## Sn on Ga's site with added H near the interface of amorphous SiO2 on β-Ga2O3(-201), β-Ga2O3, 2.6 Å from interface 1
r²SCAN results
remark: one site in one model; a metastable level in HSE06; its depth differs with its charge; the same calculation in HSE06 missed its lab check
transition level above valence band of β-Ga2O3 (+2/+1): 2.83 eV

## V_O–NH complex near the a-Al2O3/β-Ga2O3(-201) interface, 1.1 angstroms inside the Al2O3 (amorphous) from interface 1
HSE06 results
remark: one site in one model; a metastable level; the passivant doesn't stay bonded at the defect; its depth differs with its charge; this method missed its lab check
transition level above valence band of β-Ga2O3 (+2/+1): 1.32 eV